Computed values

DFT-PBEsol run on tetragonal AuInS2 [P4_2/m, no. 84] (remark: doubtful: it relaxed to a cell whose proportions differ from the given one's by over 8%) finished: volume = 28.8 Å^3/atom